Computed values

Y4RuRh (I41/amd) / r2SCAN / unscreened intraband plasma energy: 3.64 eV / lowest plasmon energy: 11.23 eV / Q_LSP (−ε′/ε″) at 633 nm: 0.08 / solar absorptance at zero transmittance: 45 % / T_lum (film thickness 10 nm): 35 % / spectral width of the indefinite-permittivity range: 0.00 eV
Ni2MgLa (P6_3/mmc, No. 194) / r2SCAN / unscreened intraband plasma energy: 3.35 eV / minimum unscreened plasma energy over polarizations: 2.96 eV / lowest plasmon energy: 11.29 eV / Q_LSP (−ε′/ε″) at 633 nm: 0.16 / solar absorptance at zero transmittance: 41 % / T_lum (film thickness 10 nm): 26 %
Ti2MnAu (P4/mmm) / r2SCAN / unscreened intraband plasma energy: 4.07 eV / minimum unscreened plasma energy over polarizations: 2.32 eV / lowest plasmon energy: 12.80 eV / Q_LSP (−ε′/ε″) at 633 nm: 0.18 / solar absorptance at zero transmittance: 41 % / T_lum (film thickness 10 nm): 30 %
NiLa2CaBa (P4/mmm, No. 123) / r2SCAN / unscreened intraband plasma energy: 2.53 eV / minimum unscreened plasma energy over polarizations: 2.20 eV / lowest plasmon energy: 9.46 eV / Q_LSP (−ε′/ε″) at 633 nm: 0.34 / solar absorptance at zero transmittance: 41 % / T_lum (film thickness 10 nm): 31 %
PtRh2RuLa6 (R3, No. 146) / r2SCAN / unscreened intraband plasma energy: 2.38 eV / minimum unscreened plasma energy over polarizations: 2.26 eV / lowest plasmon energy: 10.17 eV / solar absorptance at zero transmittance: 46 % / T_lum (film thickness 10 nm): 25 % / spectral width of the indefinite-permittivity range: 0.00 eV
Sn3Pt4Sr2Ge (P-4m2, No. 115) / r2SCAN / unscreened intraband plasma energy: 4.68 eV / minimum unscreened plasma energy over polarizations: 2.58 eV / lowest plasmon energy: 12.19 eV / Q_LSP (−ε′/ε″) at 633 nm: 0.81 / solar absorptance at zero transmittance: 34 % / T_lum (film thickness 10 nm): 39 %
Sn2ZnCuCa (I-4m2, No. 119) / r2SCAN / unscreened intraband plasma energy: 4.65 eV / minimum unscreened plasma energy over polarizations: 3.70 eV / lowest plasmon energy: 13.05 eV / solar absorptance at zero transmittance: 46 % / T_lum (film thickness 10 nm): 25 % / spectral width of the indefinite-permittivity range: 0.31 eV
Al7Nb6 (R-3m, No. 166) / r2SCAN / unscreened intraband plasma energy: 3.42 eV / minimum unscreened plasma energy over polarizations: 3.25 eV / lowest plasmon energy: 18.42 eV / solar absorptance at zero transmittance: 40 % / T_lum (film thickness 10 nm): 20 % / spectral width of the indefinite-permittivity range: 0.00 eV
Ru2Ta3 (P4/mmm, No. 123) / r2SCAN / unscreened intraband plasma energy: 4.17 eV / solar absorptance at zero transmittance: 40 % / T_lum (film thickness 10 nm): 21 % / mean ε2 over 800–2500 nm (interband only, no Drude term): 47
HfTaN2 (Pbcm) / r2SCAN / unscreened intraband plasma energy: 4.04 eV / minimum unscreened plasma energy over polarizations: 2.11 eV / lowest plasmon energy: 1.96 eV / transparency window width above the plasmon energy: 0.00 eV / solar absorptance at zero transmittance: 52 % / T_lum (film thickness 10 nm): 41 %
Ir9La2Sr (R-3m, No. 166) / r2SCAN / unscreened intraband plasma energy: 3.03 eV / minimum unscreened plasma energy over polarizations: 2.88 eV / Q_LSP (−ε′/ε″) at 633 nm: 0.18 / solar absorptance at zero transmittance: 37 % / T_lum (film thickness 10 nm): 16 % / spectral width of the indefinite-permittivity range: 0.00 eV
InZr4PN2 (P-6m2, No. 187) / r2SCAN / unscreened intraband plasma energy: 3.01 eV / minimum unscreened plasma energy over polarizations: 2.80 eV / lowest plasmon energy: 15.93 eV / solar absorptance at zero transmittance: 44 % / T_lum (film thickness 10 nm): 23 % / spectral width of the indefinite-permittivity range: 0.00 eV
GaCuTi4C2 (P-6m2, No. 187) / r2SCAN / unscreened intraband plasma energy: 3.43 eV / minimum unscreened plasma energy over polarizations: 2.13 eV / lowest plasmon energy: 15.81 eV / solar absorptance at zero transmittance: 47 % / T_lum (film thickness 10 nm): 28 % / spectral width of the indefinite-permittivity range: 0.00 eV
Ga4La3Ca (P4/mmm, No. 123) / r2SCAN / unscreened intraband plasma energy: 3.62 eV / minimum unscreened plasma energy over polarizations: 3.54 eV / lowest plasmon energy: 11.21 eV / Q_LSP (−ε′/ε″) at 633 nm: 0.14 / solar absorptance at zero transmittance: 38 % / T_lum (film thickness 10 nm): 17 %
Zr5Sb3N (P6_3/mcm, No. 193) / r2SCAN / unscreened intraband plasma energy: 2.48 eV / minimum unscreened plasma energy over polarizations: 2.05 eV / lowest plasmon energy: 16.99 eV / solar absorptance at zero transmittance: 45 % / T_lum (film thickness 10 nm): 26 % / spectral width of the indefinite-permittivity range: 0.00 eV
Y3Sb2Se (Immm) / r2SCAN+rVV10 / unscreened intraband plasma energy: 3.97 eV / minimum unscreened plasma energy over polarizations: 3.87 eV / lowest plasmon energy: 1.16 eV / transparency window width above the plasmon energy: 0.00 eV / solar absorptance at zero transmittance: 61 % / T_lum (film thickness 10 nm): 44 %
Be4Ni2Si (P6_3mc, No. 186) / r2SCAN / unscreened intraband plasma energy: 2.44 eV / minimum unscreened plasma energy over polarizations: 2.34 eV / lowest plasmon energy: 21.30 eV / solar absorptance at zero transmittance: 44 % / T_lum (film thickness 10 nm): 17 % / spectral width of the indefinite-permittivity range: 0.00 eV
AlTiB4 (Immm, No. 71) / r2SCAN / unscreened intraband plasma energy: 5.30 eV / minimum unscreened plasma energy over polarizations: 3.90 eV / solar absorptance at zero transmittance: 47 % / T_lum (film thickness 10 nm): 27 % / spectral width of the indefinite-permittivity range: 0.00 eV / mean ε2 over 800–2500 nm (interband only, no Drude term): 16
Ag3Mg6Ba2 (P-62m, No. 189) / r2SCAN / unscreened intraband plasma energy: 3.93 eV / minimum unscreened plasma energy over polarizations: 3.49 eV / lowest plasmon energy: 8.03 eV / Q_LSP (−ε′/ε″) at 633 nm: 1.4 / solar absorptance at zero transmittance: 24 % / T_lum (film thickness 10 nm): 37 %
MoTa2Si2 (P4/mbm, No. 127) / r2SCAN / unscreened intraband plasma energy: 3.96 eV / minimum unscreened plasma energy over polarizations: 3.62 eV / lowest plasmon energy: 21.32 eV / solar absorptance at zero transmittance: 40 % / T_lum (film thickness 10 nm): 24 % / spectral width of the indefinite-permittivity range: 0.00 eV
PtTi (Pnma, No. 62) / r2SCAN / unscreened intraband plasma energy: 2.86 eV / minimum unscreened plasma energy over polarizations: 2.19 eV / lowest plasmon energy: 12.00 eV / solar absorptance at zero transmittance: 46 % / T_lum (film thickness 10 nm): 20 % / spectral width of the indefinite-permittivity range: 0.00 eV
InAuV4C2 (P-6m2, No. 187) / r2SCAN / unscreened intraband plasma energy: 3.21 eV / minimum unscreened plasma energy over polarizations: 2.72 eV / lowest plasmon energy: 12.37 eV / Q_LSP (−ε′/ε″) at 633 nm: 0.03 / solar absorptance at zero transmittance: 42 % / T_lum (film thickness 10 nm): 19 %
NbVP (P-62m) / r2SCAN / unscreened intraband plasma energy: 1.94 eV / minimum unscreened plasma energy over polarizations: 1.73 eV / lowest plasmon energy: 21.64 eV / solar absorptance at zero transmittance: 38 % / T_lum (film thickness 10 nm): 13 % / spectral width of the indefinite-permittivity range: 0.00 eV
Ga4Ag5 (I4/mmm, No. 139) / r2SCAN / unscreened intraband plasma energy: 7.66 eV / minimum unscreened plasma energy over polarizations: 7.20 eV / lowest plasmon energy: 11.28 eV / Q_LSP (−ε′/ε″) at 633 nm: 1.5 / solar absorptance at zero transmittance: 15 % / T_lum (film thickness 10 nm): 17 %